First-principles data

an m-ZrO2 (001) slab in vacuum (P21/c, 6 cation layers) (2×1, no adsorbates, 2 Lu_Zr + 1 V_O / 54 Å², dopants in the outermost cation layer) was studied in r²SCAN+rVV10 (remark: not checked against measurements), where its solution energy of Lu taking up bixbyite Lu2O3 and giving off monoclinic ZrO2 equals 0.114 eV per Lu and its vacuum-level offset of the doped film minus that of the undoped film (dopant-side face relative to the opposite face) equals -0.88 eV.

an unsupported w-AlN(0001) film (P6_3mc, 7 cation layers) (2×2 slab, 3 OH⁻ on the positive face and 3 H⁺ on the negative face, 1 Lu on the Al sublattice per 33 Å² cell, in the outermost cation layer next to the OH⁻-covered face) was studied in r²SCAN+rVV10 (remark: not checked against measurements; includes a lasting rearrangement of the host), where its solution energy (taking up rock-salt LuN and giving off wurtzite AlN) equals -0.992 eV per Lu.